r²SCAN+U predicts that Na2InCrF8 (Cmmm) has an effective mass of electrons of 5.80 m_0.
r²SCAN predicts that GaBa2LiO4 (P21/m) has a Li-site V_zz of 0.40 ×10²¹ V/m², an asymmetry parameter of the electric field gradient at Li of 0.11, a magnitude of the Li quadrupole coupling constant of 0.386 MHz, a highest ν_NQR(Li) of 0.193 MHz, a Ga-site V_zz of -2.43 ×10²¹ V/m² and an asymmetry parameter of the electric field gradient at Ga of 0.04.
GW (G₀W₀@r²SCAN) gives Al3ScN4 (Cm) a theoretical band gap E_g of 5.43 eV.
r²SCAN+U predicts that Sn2NpLiCl8 (P-1) has a net magnetic moment μ of 0.33 μB/atom.